Computed values

| Crystal | Space group | Functional | net magnetic moment μ [μB/atom] |
|---|---|---|---|
| Fe8 Ni3 Pt1 | P-3m1 | r²SCAN | 2.2 |